HSE06 ΔSCF on r²SCAN geometries predicts that the (Ag(Cd)–v(Te)) defect complex in CdTe (charge +1, atom: Cd with 3 Te at 2.76 to 2.77 Å, 3.5 Å from the defect) (remark: such values missed their lab check, which had only other elements) has a Cd 3d core-level shift relative to the perfect crystal of 0.78 eV.